{"compound": "SeO2Cl2", "space_group": "Fdd2", "method": "r2SCAN+D3(BJ)", "remark": "doubtful", "hole conductivity effective mass (directional harmonic mean) [mₑ]": 3.309}
{"compound": "Sc2ZrPd", "space_group": "P4/mmm", "system": "+0.5% biaxial strain in the (001) plane", "method": "r²SCAN", "remark": "doubtful: the average over energy may be far from the value at the Fermi level itself, and can even change the other way", "density of states within about 0.2 eV of the Fermi energy [states/eV per atom]": 1.063}
{"compound": "LaYFe2CSi2", "space_group": "Cm", "system": "+2.4% uniaxial strain along [010]", "method": "r²SCAN", "cell volume per atom [Å3/atom]": 16.6}
{"compound": "C5H10CdN4O4S2", "space_group": "P212121", "method": "r2SCAN+D4", "remark": "doubtful: the cell isn't fully relaxed", "electron band mass [mₑ]": 4.08}